Simulation summary

Crystal & Space group & System & Method & Result \\
\hline
Mn3VTe8 & - & Ga at the Mn position in a sheet, 1 out of 9 & DFT (PBEsol) & near-Fermi-level density of states (DOS, window half-width ≈ 0.4 eV) 0.589 states/eV per atom; spin polarisation near the Fermi level 2.61 %; maximum local spin moment 2.926 μB \\
Co2VSi3 & R3m, no. 160 & - & DFT (r2SCAN) & near-Fermi-level density of states (DOS, window half-width ≈ 0.4 eV) 0.448 states/eV per atom \\
Ca3Cu3Zn8 & C2/m & neutral Cu vacancy (4-fold site), 28-atom cell & DFT (PBEsol) & near-Fermi-level density of states (DOS, window half-width ≈ 0.4 eV) 0.410 states/eV per atom \\
1T-SiTe2 & - & Ir at the Si position, 1 out of 9 & hybrid DFT (HSE06) & near-Fermi-level density of states (DOS, window half-width ≈ 0.4 eV) 0.246 states/eV per atom \\
Ni4Ag3In3 & P-3m1 & neutral Ag vacancy (11-fold site), 30-atom cell & hybrid DFT (HSE06) & near-Fermi-level density of states (DOS, window half-width ≈ 0.4 eV) 0.402 states/eV per atom \\
Zn2Pd8Sb & C2/m, no. 12 & - & DFT (PBEsol) & near-Fermi-level density of states (DOS, window half-width ≈ 0.4 eV) 0.486 states/eV per atom; arithmetic mean of the Voigt and Reuss shear moduli 46.99 GPa; Hill-averaged Young's modulus 129.4 GPa; Poisson's ratio (Voigt–Reuss–Hill average) 0.377; polycrystalline longitudinal sound velocity 4.598 km/s; transverse sound velocity v_t of the polycrystalline aggregate 2.042 km/s \\
InZn7Sr2 & P-4m2, no. 115 & neutral vacancy on the Zn sublattice (site 1 of 5), 30 atoms/cell & DFT (PBEsol) & near-Fermi-level density of states (DOS, window half-width ≈ 0.4 eV) 0.491 states/eV per atom \\
NiPd4 & R-3m, no. 166 & neutral Ni on the Pd site (next to 3 Ni and 9 Pd), 35 atoms/cell & r²SCAN+rVV10 & near-Fermi-level density of states (DOS, window half-width ≈ 0.4 eV) 0.991 states/eV per atom; spin polarisation near the Fermi level -37.55 %; net magnetic moment of the simulation cell (spin only) 16.92 μB; maximum local spin moment 1.127 μB \\
Zn3Ca2 & Immm, no. 71 & Al at the Zn position (site 1 of 2), 8.33% Al substitution & optB88-vdW & near-Fermi-level density of states (DOS, window half-width ≈ 0.4 eV) 0.533 states/eV per atom \\
GaGeSb & P-3m1, no. 164 & As at the Ge position, 1 out of 8 & DFT (LDA) & near-Fermi-level density of states (DOS, window half-width ≈ 0.4 eV) 0.157 states/eV per atom \\
BiInMg14 & P-6m2, no. 187 & Ca at the Mg position (next to 1 Bi, 1 In and 10 Mg), 1 out of 42 & r²SCAN+rVV10 & near-Fermi-level density of states (DOS, window half-width ≈ 0.4 eV) 0.394 states/eV per atom \\
IrSn & P-3m1 & Mo substituting for Sn, 1 in 18 & DFT (r2SCAN) & near-Fermi-level density of states (DOS, window half-width ≈ 0.4 eV) 0.403 states/eV per atom \\